Ba2As3P3 [Cm]
functional: HSE
average distance from P to its 2 nearest neighbors: 2.308 angstrom
average distance from As to its 2 nearest neighbors: 2.308 angstrom

Rb<sub>4</sub>K<sub>4</sub>Ag<sub>4</sub>As<sub>3</sub>P [Cm]
functional: HSE
average distance from P to its 2 nearest neighbors: 2.453 angstrom
average distance from As to its 2 nearest neighbors: 2.546 angstrom